Calculated properties

According to transition-state theory on HSE06-D3(BJ)//r²SCAN+rVV10, the reaction O-[C3H9Si]* + SiH2I2 → O-SiH2I* + [C3H9Si]I at a full inhibitor layer of (dimethylamino)trimethylsilane (bound by SiMe3(NMe2) + H* → SiC3H9* + C2H7N; 2.8 per nm²), less one molecule per cell, on amorphous SiO2 with 4.1×10¹⁴ OH/cm² (at a gas pressure of 10 Pa, in a 1.45 nm² simulation cell) (remark: not checked against measurements; one patch of a glass that a learned potential made; the slab has a lower form; with estimated vibrations) has a log10 of the rate constant of the reaction from the adsorbed state in s⁻¹ (400 °C) of -5.7. According to r²SCAN+rVV10, the reaction Co(CO)2* + H2 → Co(CO)(H2)* + CO (with the co-reactant's H-H bond parted) on amorphous Al2O3 with 7.2 OH per nm², carrying the product of O-H* + CoCp(CO)2 → O-Co(CO)2* + CpH (1.11 nm² cell) (remark: one patch of a glass that a learned potential made; the saddle covers only an earlier part of the step; the slab has a lower form) has a Bader charge of the reacting Co atom at the transition state of 0.88 e and a Bader charge of the reacting C atom at the transition state of 1.05 e. According to optB88-vdW//r²SCAN+rVV10, the reaction O-H* + Hf(NMe2)4 → O-Hf(NMe2)3* + HNMe2 (Hf(NMe2)4 = tetrakis(dimethylamido)hafnium) at a full inhibitor layer of dichlorodimethylsilane (bound by SiMe2Cl2 + H* → SiC2H6Cl* + HCl; 3.3 per nm²) on amorphous HfO2 with 6.7×10¹⁴ OH/cm² (supercell area of 1.19 nm²) (remark: not checked against measurements; one patch of a glass that a learned potential made) has a transition-state energy (relative to the separated reactants) of 1.25 eV, an activation barrier (from the adsorbed state) of 2.24 eV and a shift of the transition-state energy by the inhibitor (inhibited less uninhibited surface, each at its best site) of 3.27 eV. According to rev-vdW-DF2//r²SCAN+rVV10, the reaction MoH2(C5H5)* + H2 → MoH3* + CpH on amorphous Si3N4 with 4.3 NH2 and 4.3 NH per nm², carrying the product of N-H* + MoCp2H2 → N-MoH2(C5H5)* + CpH (supercell area of 1.16 nm²) (remark: not checked against measurements; a lower path may exist; its edge-sharing tetrahedra may be unusually reactive; one patch of a glass that a learned potential made; the slab has a lower form) has a transition-state energy (relative to the separated reactants) of 0.38 eV. According to transition-state theory on r²SCAN+rVV10, the reaction CoCp2 → C10H9Co* + H* (by C-H scission; CoCp2 = bis(cyclopentadienyl)cobalt) at a full inhibitor layer of acetic acid (bound by AcOH → C2H3O2* + ½ H2; 6.8 per nm²) on Co(0001) (clean surface) (at a gas pressure of 10 Pa, in a 1.47 nm² simulation cell) (remark: not checked against measurements; an unconfirmed saddle; assumes that the H is carried off; the inhibitors move aside, over an unknown barrier; with estimated vibrations) has a log10 of the net rate per site in s⁻¹, ignoring competing reactions (150 °C) of -28.8, a log10 of the net rate per site in s⁻¹, ignoring competing reactions (250 °C) of -23.6 and a log10 of the net rate per site in s⁻¹, ignoring competing reactions (350 °C) of -20.0. According to r²SCAN+rVV10, MoCl5 adsorbed on a full inhibitor layer of butanethiol (bound by BuSH → C4H9S* + ½ H2; 5.3 per nm²) on (2×1)-O/W(110) with 1/2 ML of O at 3-fold sites (supercell area of 1.70 nm²) (remark: not checked against measurements; the adsorbed precursor is ionized, so this holds only at about one per cell) has a molecular adsorption energy (negative if bound) of -1.49 eV. At the rev-vdW-DF2//r²SCAN+rVV10 level, the reaction Hf(NMe2)4 → Hf(NMe2)3* + NMe2* (Hf(NMe2)4 = tetrakis(dimethylamido)hafnium) at a full inhibitor layer of isopropanol (bound by iPrOH → C3H7O* + ½ H2; 3.4 per nm²) on Cu(111) (clean surface) (supercell area of 1.48 nm²) (remark: not checked against measurements; the inhibitors move aside, over an unknown barrier) shows a reaction energy (from the separated reactants to the adsorbed products) of 1.55 eV. At the transition-state theory on r²SCAN+rVV10 level, the reaction [C2H6N]* + Mo(CO)6 → [C2H6N]Mo(CO)5* + CO at a full inhibitor layer of bis(dimethylamino)dimethylsilane (bound by SiMe2(NMe2)2 → SiC4H12N* + C2H6N*; 1.1 per nm²) on bare TiN(100) (1.78 nm² cell, gas at 10 Pa) (remark: not checked against measurements; an unconfirmed saddle; with estimated vibrations) shows a log10 of the prefactor of the reaction from the adsorbed state in s⁻¹ (250 °C) of 13.1 and a log10 of the rate constant of the reaction from the adsorbed state in s⁻¹ (250 °C) of -7.7. At the r²SCAN+rVV10 level, the reaction Hf(NMe2)4 → C8H23HfN4* + H* (by C-H scission; Hf(NMe2)4 = tetrakis(dimethylamido)hafnium) at a full inhibitor layer of CF3C2H4SH (bound by CF3C2H4SH → C3H4SF3* + ½ H2; 5.7 per nm²), less one molecule per cell, on bare Ru(0001) (1.57 nm² cell) (remark: an unconfirmed saddle; the reference layer relaxed to a lower form) shows a reacting C-H distance at the transition state of 1.76 Å, a reacting H-Ru distance at the transition state of 1.80 Å and a reacting C-Ru distance at the transition state of 3.45 Å. At the r²SCAN+rVV10 level, the reaction Ru(EtCp)2 → C14H17Ru* + H* (by C-H scission, on the surface's metal atoms; Ru(EtCp)2 = bis(ethylcyclopentadienyl)ruthenium) on bare cubic TaN(100), distorted (supercell area of 1.54 nm²) (remark: a structure isn't fully relaxed; the ideal slab's distortion is peculiar to this cell) shows a C-H distance at the transition state (a bond that the reaction breaks) of 1.22 Å and a lower bound on the transition state's imaginary frequency of 93 cm-1. According to optB88-vdW//r²SCAN+rVV10, the reaction [C5H7O2]* + MoO2Cl2 → Cl* + [C5H7O2]MoO2Cl* at a full inhibitor layer of acetylacetone (enol) (bound by Hacac + OH* → C5H7O2* + H2O; 2.8 per nm²), less one molecule per cell, on native cobalt oxide, modelled as wurtzite CoO(0001) with 5.7 bridging OH/nm² (supercell area of 1.40 nm²) (remark: not checked against measurements; this method nearly closes the oxide's gap) has a transition-state energy (relative to the separated reactants) of -1.54 eV and a reaction energy (from the separated reactants to the adsorbed products) of -2.05 eV. According to r²SCAN+rVV10, the reaction Ru(dmpd)* + H2 → RuH(dmpd)* + H* (with that H on an atom that held the fragment) on amorphous WO3 with 4.1 OH per nm² (a model of tungsten's native oxide), carrying the product of O-H* + Ru(dmpd)2 → O-Ru(dmpd)* + Hdmpd (1.46 nm² cell) (remark: an unconfirmed saddle; one patch of a glass that a learned potential made; the precursor's own reaction is doubtful) has a Bader charge of the reacting O atom at the transition state of -1.13 e and a Bader charge of the reacting Ru atom at the transition state of 0.86 e. At the transition-state theory on rev-vdW-DF2//r²SCAN+rVV10 level, tetrakis(dimethylamido)hafnium adsorbed on a full inhibitor layer of acetylacetone (enol) (bound by Hacac + OH* → C5H7O2* + H2O; 2.5 per nm²) on disordered RuO2 adlayer on Ru(0001) with surface OH coverage of 3.8 per nm² (model of native RuOx on Ru) (at a gas pressure of 10 Pa, in a 1.57 nm² simulation cell) (remark: not checked against measurements; its electronic state is in doubt; one patch of a glass that a learned potential made; with estimated vibrations) shows a log10 of the equilibrium fractional coverage by the intact molecule, ignoring reactions (250 °C) of -8.2.